First-principles data

Crystal; Space group; System; Method; Remark; Result
FePtPdNi; R3m; (11-20) surface, 5.3 Å film; HSE06; doubtful: it includes the strain energy of another functional's geometry; surface formation energy 1.62 J m-2
intermetallic Ba5AuAg4; P4/mmm; neutral vacant Ba site (Va_Ba) (site 1 of 3), 40-atom simulation cell, with respect to the elemental phases; r2SCAN; doubtful; formation energy E_f 1.44 eV